DFT results

- OH-terminated anatase TiO2(001) (4.7 terminal OH nm⁻²), surface Ti atom (bonded to 5 O, and to Cl of the adsorbate; 1.6 Å below the adsorbate-free surface's top heavy atom; one of 2 alike) beside intact adsorbed TiCl4, adsorption density 0.78 nm⁻²: r²SCAN+rVV10 (remark: the real surface's full reconstruction is left out; a bond of the surface opens) smallest bonded Ti–O distance 1.72 Å, maximum Ti–O bond length 2.25 Å, surface–adsorbate Ti–Cl bond length 2.56 Å